## CuAu-ordered CuInTe2 [P-4m2]
r2SCAN+rVV10 results
D_calc: 6.03 g/cm³
formation energy with respect to competing phases: -24 meV atom⁻¹
crystal binding energy relative to isolated atoms: 3.28 eV per atom
experimental value: CuInTe2 (I-42d): cohesive energy = 2.78 eV per atom (mass spectrometry); CuInTe2 (chalcopyrite, I-42d): density = 6.1 g/cm³